Calculated properties

1. monoclinic HfO2, vacancy-Ca pair (VO–CaHf), charge -1, spin 1/2, on the O site with 3 Hf at a mean 2.08 Å, about C1 symmetry, nucleus: Ca with 6 O at 2.18 to 2.35 Å, part of the defect, 4.01 Å from the atom with the most spin: r²SCAN on HSE06 geometries (remark: the isotropic part lacks core polarization) ⁴³Ca Fermi-contact hyperfine constant -19.5 MHz, anisotropic ⁴³Ca hyperfine constant b (A∥ = a + 2b) -2.35 MHz
2. 3C-SiC, Au atom occupying a Si lattice site (AuSi), 3C polytype, charge -1, spin 1, about C3v symmetry, nucleus: C with 4 Si at 1.87 to 1.89 Å, 4.82 Å from the atom with the most spin, mean of 3 alike: HSE (remark: the ground state is unsure) ¹³C hyperfine tensor eigenvalue with the smallest absolute value 2.02 MHz, principal ¹³C hyperfine coupling constant of intermediate magnitude 2.05 MHz, largest-magnitude principal component of the carbon-13 HFC tensor 5.14 MHz, part of the ¹³C hyperfine constant a_iso due to core-electron spin polarization -0.98 MHz
3. amorphous In-Ga-Zn oxide (In:Ga:Zn = 1:4:1), O atom (bonded to 1 In, 1 Ga and 1 Zn; 2.82 Å from the defect) at an O vacancy holding one H (charge +1; as H on metal; the missing O was bonded to 1 In and 2 Ga; nearest metals Ga at 2.1 Å, In at 2.5 Å, Ga at 2.6 Å, Ga at 3.2 Å and Ga at 3.4 Å): r²SCAN (remark: such values missed their lab check; a learned potential made the glass) NQCC C_Q for ¹⁷O 6.32 MHz, EFG asymmetry parameter η 0.52
4. clean AlN(10-10) with adsorbed Cl2, molecular adsorption, coverage 1.08 nm⁻²: r²SCAN+rVV10 (remark: at best metastable, as a reacted form is lower in r2SCAN+rVV10) slab deformation energy 0.19 eV, distortion energy of the adsorbate, E_dist,ads 0.44 eV, adsorbate-surface interaction energy E_int at the adsorbed geometry -1.91 eV, adsorption energy contribution from nonlocal vdW correlation -0.17 eV, ΔZPE_ads 0.02 eV, highest normal-mode wavenumber of the adsorbate in the harmonic approximation 371 cm^-1
5. single Al adatom on monolayer h-BN under 1.5% of biaxial tension: transition-state theory on r²SCAN+rVV10 (remark: this method missed its lab check on barriers; only a scale, as the barrier is under 3 kT) adatom hop rate per path along the easy diffusion direction at 25 °C 5.4e+11 s⁻¹, adatom hop rate per path along the easy diffusion direction at 100 °C 7.4e+11 s⁻¹, adatom hop rate per path along the easy diffusion direction at 250 °C 1.1e+12 s⁻¹, adatom hop rate per path along the easy diffusion direction at 400 °C 1.3e+12 s⁻¹
6. an O vacancy with added 2 F near the interface of HfO2/SiO2 on Si(001), 0.1 Å into the amorphous SiO2 from interface 1, the upper (001) face of Si against SiO2: HISS (remark: one site in one model; not checked against measurements) E_bind(2 F) referenced to free atoms, positive for binding, q = 0 for both initial and final states 9.60 eV, binding energy vs. 2 free F atoms (bound if > 0), Fermi energy at the valence-band maximum of Si 9.60 eV, E_b(2 F), free-atom reference, positive if bound, E_F = E_VBM + E_g/2 of Si 9.60 eV, binding energy relative to 2 free F atoms (positive if bound), Fermi level at the CBM of Si 9.60 eV
7. diamond cubic Si in Fd-3m, Au on Si's site next to interstitial Mn, net spin 3 μB at charge +1 and 4 μB at charge 0: HISS (remark: may be a broken-symmetry spin state; such values missed their lab check) classical (Franck-Condon) emission energy for radiative electron capture at charge +1 0.71 eV, Franck-Condon photoionization energy for electron release from charge 0 0.93 eV, E_em for hole capture at q = 0 (vertical, if radiative) 0.49 eV, vertical photoionization energy for hole emission from charge state +1 0.71 eV
8. N vacancy with added H near the Al2O3/GaN(0001) interface, N-face GaN(000-1)/Al2O3, interface no. 2, 0.9 Å on the GaN side: r²SCAN (remark: one site in one model; includes a wider rearrangement of the stack; not checked against measurements) energy released on binding a free H atom, with the defect in charge state +1 both before and after 1.12 eV, binding energy with respect to free atomic hydrogen for a Fermi level at the GaN conduction-band edge (positive means favourable) 1.66 eV
9. tetragonal TiPbO3 in P4mm, Pd atom occupying a Pb lattice site (PdPb): r²SCAN Q_Bader(Pd), q = 0 0.83 e, Q_Bader(Pd), q = -2 0.18 e
10. encounter complex for gas-phase conversion of SiH2(OCH3)2 and BH3 into SiH3OCH3 and BH2OCH3 by ligand exchange, 2S+1 = 1: PBE0-D3(BJ)//ωB97X-D3(BJ) (remark: not checked against measurements) H − H(separated reactants) at 298 K -79.6 kJ/mol
11. cubic Cu in Fm-3m, Ru-Ti pair (Ru on Cu's site and Ti on Cu's site), cell with 108 lattice sites, actual separation 3.61 Å, nominal site separation 3.57 Å, 4 mutual host neighbours: r²SCAN (remark: this method missed its lab check on indium's pairs in Cu and Ag; the interaction reaches far, so further shells and periodic images may matter) binding energy E_b (positive values indicate an attractive interaction) 0.098 eV
12. hexagonal AlTi2N in P63/mmc, Na diffusing interstitially: PBEsol on r²SCAN geometries (remark: not checked against measurements) in-plane migration barrier, (001) plane 0.23 eV, upper bound on the 3D migration barrier 6.59 eV, solution energy at the highest saddle point, relative to bulk Na 5.12 eV
13. low-cristobalite SiO2 (101) facet terminated by single silanols at 4.9/nm², N atom (in a molecule with no bond to the surface; bonded to 2 C and Si; accepting an H bond from O) of intact adsorbed SiH3(NEt2), adsorbate coverage of 0.61 per nm²: HSE06 ΔSCF on r²SCAN+rVV10 geometries (remark: not checked against measurements) core-level N 1s binding-energy shift (relative to N bonded to 2 C and Si in gaseous SiH3(NEt2)) 0.47 eV
14. a 2-atom In cluster on bare TaC(100), lowest flat-lying form: r²SCAN+rVV10 minimum In–In distance within the cluster 3.12 Å, d_min(C_surf) 2.36 Å, cluster net charge from Bader analysis 0.17 e, Σm_Hirshfeld over the cluster atoms (spin only) 0.0 μB, cluster–substrate binding energy excluding the relaxation of the detached cluster (positive = bound) 4.07 eV
15. pristine (001) facet of C54-type TiSi2, surface Ti atom (bonded to 7 Si, and to O of the adsorbate; 0.1 Å above the adsorbate-free surface's top heavy atom) beside intact adsorbed SiMe3(OMe), adsorbate coverage of 0.64 per nm²: r²SCAN+rVV10 (remark: the thin slab distorts; the surface is metastable, as it has a lower form; at best metastable, as a reacted form is lower; a bond of the surface opens) min. Ti-Si bond distance 2.55 Å, largest bonded Ti–Si distance 2.97 Å, r(Ti_surf–O_ads) 2.16 Å
16. dissociation of adsorbed N2H4 into 2 adsorbed NH2 on Rh(211) with 2.8 preadsorbed CH2CHCH2 per nm², slab cell with a surface area of 1.07 nm²: r²SCAN+rVV10//rev-vdW-DF2 (remark: not checked against measurements; the slab's lower magnetic state isn't used) ΔE of reaction with adsorbates at infinite separation -1.75 eV
17. aqueous cleavage of the Sn-O bond of Sn(OH)3-OIn(OH)2(H2O) (a cluster model of an oxide of In, Ga, Zn or Sn, such as IGZO or ITO) by HF with H3O⁺, with 3 extra waters treated explicitly, 1 mol L⁻¹ preassembled etchant, metal first coordinates the incoming group: ωB97M-V/SMD//B3LYP-D4 (remark: this method missed its lab check; the metal has fewer neighbors than in many solids, so may react far more easily than its film; the metal may hold too few waters; ωB97M-V's barriers on metals are below measured ones; forms with a further bridge, which can be much lower, were left out) gas-phase electronic energy component of the Gibbs free energy of activation at 25 °C -60.5 kJ/mol, implicit-solvent correction to the activation free energy at 25 °C 114.4 kJ/mol, zero-point energy contribution to the Gibbs free energy of activation at 25 °C -0.5 kJ/mol, thermal enthalpy contribution to ΔG‡ at 25 °C 1.1 kJ/mol
18. monoclinic ZrO2 in P21/c, N-Cl pair (NO–ClO), charge +3, spin 1/2, on the O site with 3 Zr at a mean 2.09 Å and the O site with 3 Zr at a mean 2.09 Å, about C1 symmetry, nucleus: Cl with 4 Zr at 2.45 to 2.97 Å and 3 O at 2.62 to 2.80 Å, part of the defect, 2.99 Å from the atom with the most spin: r²SCAN on HSE06 geometries (remark: the isotropic part lacks core polarization; in a test radical the isotropic part was over 25% off the all-electron value) isotropic part of the ³⁵Cl hyperfine interaction 4.22 MHz, b(³⁵Cl) (with A∥ = a + 2b) 1.34 MHz
19. the aqueous cleavage of the Si-O bond of Si(CH2CH2CF3)(CH3)2-OSiH3 (a cluster model of a silylated oxide or low-k film) by HF, 3 further explicit waters, etchant at 1 mol/L, associative path: ωB97M-V/C-PCM//B3LYP-D4 (remark: this method missed its lab check) ΔG(separated reactants → reactant complex) at 25 °C 35.5 kJ/mol, Gibbs free energy of the intermediate (adduct) relative to the separated reactants at 25 °C 121.3 kJ/mol, Gibbs free energy of the product complex relative to the separated reactants at 25 °C 29.5 kJ/mol
20. non-crystalline Ga2O3, O atom (bonded to 3 Ga; 3.21 Å from the defect) at interstitial H (charge +1; as a hydroxyl; nearest metals Ga at 2.4 Å, Ga at 2.7 Å, Ga at 3.1 Å, Ga at 3.3 Å and Ga at 3.3 Å): LAK on r²SCAN geometries (remark: such values missed their lab check; a learned potential made the glass) NQCC C_Q for ¹⁷O 6.42 MHz
21. rutile GeO2 in P42/mnm, Mn on Ge's site, net spin 3 μB at charge 0 and 4 μB at charge -1: r²SCAN + one-dimensional multiphonon theory with HSE06 coupling (remark: a lower electronic state was found; such values missed their lab check badly, and real capture can be far faster) electron capture cross-section σ_n at 300 K via direct multiphonon emission, defect charge q = 0 before capture 8e-18 cm²
22. amorphous InGaZnO_x (In/Ga/Zn molar ratio 2/1/3), In atom (bonded to 6 O; 3.71 Å from the defect) at an O vacancy (charge +2; the missing O was bonded to 2 Ga and 2 Zn; nearest metals Ga at 1.9 Å, Zn at 2.4 Å, Ga at 2.4 Å, Zn at 2.5 Å and Zn at 3.6 Å): r²SCAN (remark: not checked against measurements; a learned potential made the glass; includes a lasting rearrangement of the glass; without the cell's charged background, about 0.2 eV higher per unit of positive charge; with the core hole its sign may differ) initial-state contribution to the In 1s binding energy shift from the average over In atoms in the defect-free film 0.44 eV, change in the atom's initial-state In 1s binding energy on introducing the defect 0.21 eV
23. bare W(110) surface, ordered monolayer of the carboxylic acid C9H18O2 (R-COOH → RCOO* + ½ H2, R = octyl), coverage 4.72 molecules nm⁻², 1 per surface cell: rev-vdW-DF2 (remark: a carboxylate has bent over, and binds through its carbon too) mean number of surface anchoring bonds 6 per molecule, bond length ⟨r(C_mol–W_surf)⟩ 2.46 Å
24. amorphous ternary oxide containing gallium and zinc in a mole ratio of 1 to 1, no defects, quench #8: r²SCAN ΔSCF (remark: such values missed their lab check; a learned potential made the glass) average O 1s − Ga 2p core-level binding energy difference minus that of crystalline β-Ga2O3 -0.22 eV, Δ[E_B(O 1s) − E_B(Zn 2p)] (mean binding energies, relative to crystalline ZnO) -0.20 eV